Experiment gives unstrained NbCo2 (MgCu2 type, Fd-3m) a band gap of 0 eV (a metal, no gap).
Q: What does BLYP give for C15 NbCo₂ ((001) in-plane biaxial strain of +1%)?
A: The computed bandgap is 0.0 eV.